{"compound": "CoTi", "space_group": "Cmcm, no. 63", "method": "HSEsol", "calculated band gap [eV]": 0.0, "experiment": "CoTi (Pm-3m): band gap 0 eV (a metal, no gap)"}
{"compound": "TiZrCN", "space_group": "R3m", "method": "TM", "density of states within about 0.4 eV of the Fermi level [states/eV per atom]": 0.296}
{"compound": "Cu5Pt7", "space_group": "P4mm, no. 99", "method": "DFT-PBEsol", "bulk modulus [GPa]": 235}
{"compound": "beta-LiSn", "space_group": "I41/amd", "system": "(001) surface, 17.1 Å film", "method": "optB86b-vdW", "work function [eV]": 4.1}
{"compound": "ZrCoPt2", "system": "(100) film, about 8 Å thick ({110} on the underlying tetragonal axes), with Ir for the outermost Co", "method": "DFT (LDA)", "density of states within about 0.2 eV of the Fermi level [states/eV per atom]": 0.858, "spin polarisation near the Fermi level [%]": -17.57, "largest spin moment on one atom [μB]": 0.913}
{"compound": "Y5Sc3Sb8", "space_group": "R-3m", "system": "neutral Y vacancy (site 2 of 3), 32-atom cell", "method": "DFT (r2SCAN)", "mean outward shift of the defect site's first shell of neighbours [Å]": -0.080, "largest shift of a host atom [Å]": 0.081}
{"compound": "MoTa4SSe9", "space_group": "R3m, no. 160", "system": "neutral S-on-Se antisite (SSe) (site 1 of 9), relative to the pure elements, supercell of 45 atoms", "method": "r²SCAN+D3(BJ)-ATM+SOC", "remark": "doubtful: it includes the strain energy of another functional's geometry", "formation energy [eV]": -0.5}
{"compound": "CrMoW", "space_group": "P3m1, no. 156", "system": "(11-20)-oriented surface, slab thickness = 4.3 Å", "method": "hybrid DFT (HSE06)", "remark": "doubtful", "density of states within about 0.2 eV of the Fermi level [states/eV per atom]": 0.834}